formula, space group, functional, V/N [Å³/atom]
monoclinic CsTl2NbTe3Se, Cm, r²SCAN, 39.0